Hf<sub>5</sub>In<sub>8</sub>Y (P4/mbm, No. 127), far configuration by HSE06 → average DOS within approximately ±0.4 eV of the Fermi level 0.506 states/eV per atom
Ge<sub>2</sub>Si<sub>2</sub>Ti<sub>3</sub>V (Pmmm, No. 47), neutral Vac<sub>Si</sub>, 32 atoms/cell by r2SCAN → mean outward NN displacement Δr around the defect -0.037 Å, maximum change in position of a host atom 0.175 Å
Ti3Cu3S8 (R-3m) by HSE06 → average DOS within approximately ±0.4 eV of the Fermi level 0.254 states/eV per atom
CoIr<sub>3</sub>Nb<sub>4</sub>Pb<sub>4</sub> (P-43m, No. 215) by HISS → volume per atom 19.6 Å^3/atom